Computed values

When the first transition state in the aqueous cleavage of the Si-P bond of Si(OH)3-PH2 (a cluster model of phosphorus-doped silicon) by HF2⁻ (3 further explicit waters, etchant at 1 mol/L, associative path; at this point: Si-F forms) is calculated with ωB97M-V/SMD//B3LYP-D4, the Wiberg bond index of the Si–P bond to the leaving group is 0.90, the intrinsic atomic orbital (IAO) charge on the Si center is 1.62 e, the partial charge on the leaving phosphorus from intrinsic atomic orbital analysis is -0.19 e and the WBI(Si–F, forming) is 0.20.